Calculated properties

With a search for hops corrected in HSE06 (with a learned potential, which alone relaxed some or all structures), we obtain for MgLi2Cl4 (#74) a HSE06 migration energy for vacancy-mediated Mg diffusion along the most favorable pathway of 0.52 eV.
Calculations on MgCaCl4 (#10) (ion: Mg, by: vacancy, directions: 1) with a search for hops corrected in HSE06 (with a learned potential, which alone relaxed some or all structures) (remark: here with no correction for the supercell's size) yield a HSE06 migration energy for vacancy-mediated Mg diffusion along the most favorable pathway of 0.80 eV.